Calculations on Gd3Cu3Ga8 (space group Immm) with PBE+U yield a largest spin moment on one atom of 6.960 μB.

With DFT-PBEsol, we obtain for MgMnCo₂ (space group R3̄m) (remark: doubtful) a net magnetic moment of 0.00 μB/atom.

Calculations on PbP (space group P3̄m1) with PBEsol+D3(BJ) yield a volume of 22.2 Å³/atom.

Calculations on K₂BaMnV₂O₈ (space group P3̄m1) ((112̄0)-plane biaxial strain: +2%, cell clamped out of plane) with EV93 yield a net magnetic moment of 0.36 μB/atom.

With r²SCAN+D3(BJ), we obtain for Pb4H6Cl10Si4 (space group P-1) (at 1.5 GPa) (remark: doubtful) a hole mass (harmonic mean over directions) of 0.839 m_e.

Calculations on Pt8Pb (space group I4/mmm) with SevenNet-l3i5 (machine-learned potential) yield a lowest optical phonon at the zone centre (negative if imaginary) of 38.28 cm⁻¹.

With MACE-MPA-0 (machine-learned potential), we obtain for GaAl4Sb2As3 (space group I-4m2) an elastic constant C44 of 41.96 GPa, a Poisson's ratio (Hill average) of 0.305, a Vickers hardness (empirical estimate) of 4.397 GPa, a longitudinal speed of sound in a polycrystal of 4.984 km/s, a transverse speed of sound in a polycrystal of 2.639 km/s and an elastic Debye temperature of 297.8 K.

With LDA (VWN), we obtain for Co4Si (space group I4/m) (spins parallel) a net magnetic moment of 0.73 μB/atom.

Calculations on Sb₉Se₄S₂ (space group P1̄) with PET-OMAD-S (machine-learned potential) yield a shear modulus (Hill average) of 20.35 GPa, a Young's modulus (Hill average) of 53.66 GPa, a Poisson's ratio (Hill average) of 0.319, a longitudinal speed of sound in a polycrystal of 3.504 km/s, a transverse speed of sound in a polycrystal of 1.808 km/s and an elastic Debye temperature of 202.8 K.

With DFT-HSE06, we obtain for Sr₂S₃ (space group P1̄) a mean electron effective mass of 0.44 m_e.

With DFT-PBEsol, we obtain for CoIrNi₂Cu₂ (space group C2/m) (constrained to the CoIrPt₂Cu₂ lattice) a net magnetic moment of 0.54 μB/atom.

With MACE-MPA-0 (machine-learned potential), we obtain for MnNi₆Cu (space group P4/mmm) a bulk modulus of 178 GPa.